First-principles data

According to HSE06 on r²SCAN geometries, a Ga atom (bonded to 5 O; to 4 O without the defect; 2.27 Å from the defect) at interstitial H (charge -1; as a hydroxyl; nearest metals Ga at 2.3 Å, Zn at 2.4 Å, Ga at 2.6 Å, Ga at 3.1 Å and Zn at 3.2 Å) in a-GaZnO (Ga:Zn = 5:1) (remark: such values missed their lab check; a learned potential made the glass; metals trap two of the electrons) has a ⁷¹Ga NMR quadrupolar coupling parameter C_Q of 9.3 MHz. According to HSE06 on r²SCAN geometries, a Ga atom (bonded to 4 O at 1.80 to 1.88 Å) (the lower in coupling of 2 such) in a-InGaO (In:Ga = 1:5) (defect-free, quenched sample 4) (remark: such values missed their lab check; a learned potential made the glass) has a ⁷¹Ga NMR quadrupolar coupling parameter C_Q of 14.5 MHz. According to r2SCAN meta-GGA, a Ga atom (bonded to 5 O; to 6 O without the defect; 3.62 Å from the defect) at an O vacancy (charge +2; the missing O was bonded to 3 Ga; nearest metals Ga at 1.7 Å, Ga at 2.0 Å, Ga at 2.8 Å, Ga at 3.3 Å and Ga at 3.3 Å) in amorphous Ga2O3 (remark: such values missed their lab check; a learned potential made the glass; includes a lasting rearrangement of the glass) has a ⁷¹Ga NMR quadrupolar coupling parameter C_Q of -33.6 MHz and an asymmetry parameter of the nuclear quadrupole interaction of 0.14.